Crystal & System & Method & Remark & Shortest distance from the molecule's Ga to an inhibitor's C [angstrom] & Precursor Ga height above the top non-hydrogen atom of the undisturbed layer [angstrom] & net Bader charge on the adsorbed molecule [e] \\
\hline
OH-terminated amorphous Al₂O₃ (7.2 OH nm⁻²) & GaCl3 adsorbed on a full inhibitor layer of aniline (bound by aniline + OH* → C6H6N* + H2O; 4.5 per nm²), simulation cell cross-section 1.11 nm² & r2SCAN+rVV10 & one patch of a glass that a learned potential made; the slab has a lower form & 2.22 & 1.5 & -0.24 \\